{"compound": "wurtzite SiGe", "system": "(11-20) face, 11.9 Å film, hydrogen-capped", "method": "DFT (PBE)", "ionization potential [eV]": 4.53}
{"compound": "In2GaPAs2", "space_group": "P3m1, trigonal", "system": "(11-20) face, 6.3 Å film", "method": "DFT (r2SCAN)", "electron affinity [eV]": 4.50}
{"compound": "TiWCP", "space_group": "R3m", "system": "(11-20) surface, 6.3 Å film", "method": "DFT (PBE)", "computed band gap [eV]": 0.00}
{"compound": "diamond cubic Si", "space_group": "Fd-3m", "system": "(110) surface, 17.4 Å film, hydrogen-capped", "method": "rev-vdW-DF2", "electron affinity [eV]": 3.72}